the reaction AlCl3F* → AlCl3* + F* on Al-terminated D023-ZrAl3(110)
functional: rev-vdW-DF2
Al-F distance in the transition state (breaking bond): 2.71 Å
magnitude of the transition state's imaginary frequency (rigid slab): 63 cm-1
net Bader charge on the adsorbate in the transition state: -2.15 e
zero-point correction to the forward barrier: -0.01 eV